Computed values

Y3Pd2Ga (P4/mmm), substitutional Zr on the Y site (8-fold site), 1-in-12 replacement by DFT-PBEsol -> density of states within about 0.4 eV of the Fermi energy 0.660 states/eV per atom